Simulation summary

Q: What does r²SCAN give for ZrTiTa4Si12 (P2) (on the lattice of ZrTiV4Si12)?
A: The mean nearest-neighbor separation is 2.496 Å and the average distance from the Ta site to its 10 nearest neighbors is 2.634 Å.

Task: estimate the GGA-PBEsol result for cubic potassium zinc trifluoride (same cell size and shape as KNiF3).
Answer: mean nearest-neighbor separation 2.154 Å and average distance from the Zn site to its 6 nearest neighbors 1.990 Å